Calculated properties

Lu₂Rb₃Sc₇Te₁₂ (#12) | PBEsol | net magnetization: 0.00 μB per atom